First-principles data

| Formula | System | Theory | Remark | Result |
|---|---|---|---|---|
| O0.6667Hf0.3333 glass | Pt dopant on a Hf site, mean over sites | HSE06 | this method missed its lab check; a learned potential made the glass; only 3 of 6 sites gave a value | vertical defect level above E_v, charge state -2 to -3 5.67 eV; E_C − E_t, vertical transition -2 → -3 -0.04 eV |
| amorphous Al3O3N | interstitial O, mean over sites | HSE06 | this method missed its lab check in oxides; a learned potential made the glass; only 1 of 6 sites gave a value | vertical defect level above E_v, charge state -2 to -1 0.61 eV; E_C − E_t, vertical transition -2 → -1 3.91 eV |
| Al0.5N0.5 glass | Zn dopant on an Al site, mean over sites | HSE06 | this method missed its lab check in oxides; a learned potential made the glass; only 3 of 6 sites gave a value | vertical defect level above E_v, charge state 0 to -1 1.64 eV; E_C − E_t, vertical transition 0 → -1 1.80 eV |
| N-Si glass (42.9 at.% Si, balance N) | W dopant on a Si site, mean over sites | HSE06 | this method missed its lab check in oxides; a learned potential made the glass | vertical defect level above E_v, charge state 0 to -1 3.89 eV; E_C − E_t, vertical transition 0 → -1 0.33 eV; vertical defect level above E_v, charge state -1 to 0 1.51 eV; E_C − E_t, vertical transition -1 → 0 2.71 eV |